Simulation summary

Crystal & Symmetry & Case & Method & Remark & Result \\
\hline
GeTe & #160 & polar rhombohedral structure, in uniaxial strain normal to (0001), lateral lattice held & HSE06 on r²SCAN geometries & on a coarse k-mesh that may miss the band edges & E$_g$ at σ$_{max}$(r2SCAN) 0.94 eV \\
near-interface O dangling bond back-bonded to two Hf for amorphous HfO$_2$ on monolayer MoS$_2$ & - & 1.2 Å into the amorphous HfO2 from interface 1, total charge 0, reaction: O-H → bare O + H on a nearby anion & r²SCAN+rVV10 & one path at one site in one model; only H's modes are counted; not checked against measurements & zero-point energy correction to the forward activation energy, with hydrogen -0.115 eV; ZPE correction to the forward barrier (D) -0.082 eV; ZPVE correction to the reverse reaction barrier with H -0.129 eV; zero-point shift of the backward barrier, ²H -0.091 eV; change in reaction energy due to zero-point energy, for hydrogen 0.013 eV; reaction-energy shift from zero-point motion for ²H 0.009 eV \\
amorphous indium-zinc oxide (1:5 In:Zn) & - & O atom (neighbours Zn at 1.90 Å (which has 4 O), Zn at 1.90 Å (4 O), In at 2.09 Å (6 O)), defect-free, quenched sample 3, 1 eV broadening, energy scale calibrated to ZnO's measured peak & r²SCAN with half a core hole & not checked against measurements; a learned potential made the glass & O K-edge σ$_{abs}$ at peak 1 of 3 0.87 Mb; maximum cross-section σ$_{max}$ of O K-edge absorption peak 2 of 3 0.98 Mb; O K-edge XAS peak height (absolute cross section, 3rd of 3 peaks) 0.45 Mb \\
Zn on Si's site near the interface of pseudomorphic Si0.75Ge0.25 on Si(001) & - & 2.0 Å into the Si from interface 1, at a site bonded to 4 Si & HSE06 & one site in one model; this method missed its lab check & isotropic HFCC (29Si) of the atom with the largest spin population, charge state -1 -129.9 MHz \\
thermal ALD of CuAl on Al/Cu-terminated η2-CuAl(001) (axes b < c < a) from Cu(P(CH3)3)(acac), then Al(N(CH3)2)3, then H2 & - & doses: 10 Pa for 2 s then 100 Pa for 10 s then 100 Pa for 10 s, with 5 s purges, acac: acetylacetonate & a mean-field microkinetic model on rev-vdW-DF2 (worse than guessing on published processes) & this model missed its lab check; growth from the precursor alone may be false; the model has no sink for the precursor's carbon, so any that stays limits growth; saturation is unsure, as dense layers rebuild the surface; growth, off the film's composition, with solid Al2O3 favoured; the co-reactant alone keeps depositing its own metal & net growth per cycle of aluminum at a deposition temperature of 300 °C 0.87 atoms/nm²; net growth per cycle of copper at a deposition temperature of 300 °C 1.9 atoms/nm² \\
interstitial H near the interface of amorphous ZrO2 on amorphous Al2O3 & - & 5.8 Å into the amorphous ZrO2 from interface 2, bonded to 1 O at charge +1, bonded to 2 Zr at charge -1, Fermi level at the VBM of amorphous ZrO2, against H2 molecules & r²SCAN & one site in one model; the H stays a proton, with its electrons on the stack's own atoms; not checked against measurements & formation energy for a defect charge of 0 1.37 eV \\
cyclo[C(CF$_3$)CHC(CF$_3$)OSiHO]_ads → cyclo[C(CF$_3$)CHC(CF$_3$)OSiO]_ads + H_ads at the copper (111) surface & - & - & RPBE//rev-vdW-DF2 & the top lies below the separated reactants or products & forward activation barrier from the adsorbed reactant -0.19 eV \\
baddeleyite-type HfO$_2$ & - & substitutional tungsten on the hafnium site neighboring a hydrogen interstitial defect ($\mathrm{W_{Hf}}$–$\mathrm{H_{i}}$), net spin 2 μB at charge -1 and 1 μB at charge -2, in a metastable form at charge -2 & HSE06 & the host also self-traps holes; such energies were too low in their lab check & vertical emission energy for radiative hole capture at charge state -2 4.36 eV \\
amorphous In-Ga-Zn oxide (In:Ga:Zn = 2:1:2) & - & Zn atom (bonded to 4 O at 1.93 to 2.18 Å), defect-free, quenched sample 5 & r²SCAN & such values missed their lab check; a learned potential made the glass & electric quadrupole interaction constant C_Q(⁶⁷Zn) -18.9 MHz; EFG asymmetry parameter η 0.68 \\
iPrOH adsorbed on hydroxylated wurtzite ZnO(0001), with 5.6 bridging OH per nm² & - & coverage 0.92 per nm², intact & rev-vdW-DF2//r²SCAN+rVV10 & not checked against measurements; the slab has an unscreened polarization field; at best metastable, as a reacted form is lower in r2SCAN+rVV10; a bond of the surface opens & E$_{slab}$+ads − E$_{slab}$ − E$_{ads}$,free -1.11 eV \\
GaSb & F-43m & recoiling Sb atom, bonded to 4 Ga, 144-atom cell at 0 K, kicked along [1 0.08 0.09], 55° from pointing at a bonded neighbour, on a line that passes 1.6 Å from the Ga atom 4.8 Å ahead & r²SCAN molecular dynamics & - & maximum kinetic energy of any atom other than the PKA at a recoil energy of 15.7 eV 1.4 eV; maximum kinetic energy of any atom other than the PKA at a recoil energy of 17.2 eV 2.3 eV \\
cleavage of the Sn-O bond of a Sn(OH)$_3$-OSn(OH)$_2$CH$_3$ model cluster (tin-oxo resist) by the anion OH⁻ in water & - & 3 further explicit waters, etchant at 1 mol/L, hydrolysis & ωB97M-V/SMD//B3LYP-D4 & this method missed its lab check; the metal has fewer neighbors than in many solids, so may react far more easily than its film; the metal may hold too few waters; ωB97M-V's barriers on metals are below measured ones; forms with a further bridge, which can be much lower, were left out & Gibbs free energy of activation ΔG‡ at 25 °C for the greatest climb from the reactants or any previously reached minimum 35.6 kJ/mol; common logarithm of the transition-state theory (TST) rate per bond per second in 1 molar etchant at 25 °C 6.6 \\
otherwise clean Ge(001)-2×1 & - & reaction AsHC(CH3)3* → AsH* + H* + CH2C(CH3)2(g) (β-hydride elimination; the group's β H atom goes to a surface Ge atom that is two bonds from its site) at the two atoms of one dimer (Ge-AsHC(CH3)3 and Ge-H), 2.56 nm² cell & HSE06-D3(BJ)//r²SCAN+rVV10 & not checked against measurements & reaction energy including product desorption 1.52 eV; ΔE$_{rxn}$ (adsorbed products, before desorption) 1.03 eV; E$_{des}$ (product) 0.48 eV \\
Ir(100) with adsorbed BHOC(CF$_3$)(CHC(CF$_3$)(O)) & - & - & rev-vdW-DF2 & - & adsorbate net charge from Bader charge analysis -0.46 e; adsorption-induced work function change at a coverage of one adsorbate per 1.86 nm² 0.16 eV; highest adsorbate normal-mode frequency (harmonic approximation) 3062 1/cm \\
C at the coherent Σ3 (112)[1-10] twin STGB of W (bcc) & - & interstitial, 1.36 solute atoms per nm² & LAK + Landauer transport & the same calculation in r2SCAN missed its lab check on pure metals' clean boundaries; may not be converged & ΔRA relative to the clean boundary 0.030 fΩ m²; specific resistance 1.13 fΩ m²; electron reflection coefficient R (mean) 45.3 %; ballistic Landauer conductance per unit area 0.3997 ×10¹⁵ S/m² \\
H transfer to the surface (SiHCl$_3$* → SiCl$_3$* + H*) on the Si-terminated NbSi$_2$(10-12) slab with a preadsorbed I layer of 5.2 atoms nm⁻² & - & 1.53 nm² cell & harmonic transition-state theory on optB88-vdW//rev-vdW-DF2 & the same calculation in rev-vdW-DF2 missed its lab check on clean surfaces' barriers; the surface itself rearranges; may be too fast, as any rise to the separated fragments isn't counted & log10 k$_{fwd}$ (s⁻¹) at 200 °C 2.5; log10 k$_{fwd}$ (s⁻¹) at 300 °C 4.1; log10 k$_{fwd}$ (s⁻¹) at 400 °C 5.3 \\